We ran BLYP on Ta2W2Ge3Si5 in Pm (+1.2% uniaxial strain along [001]) and found that its theoretical energy band gap is 0.00 eV.
When Hf2ZrNbO8 (hafnium zirconium niobium oxide) in Pmm2 (-2% biaxial strain in the (001) plane) is calculated with PBEsol (remark: doubtful: the average over energy may be far from the value at the Fermi level itself, and can even change the other way), the density of states within about 0.4 eV of the Fermi energy is 0.267 states/eV per atom.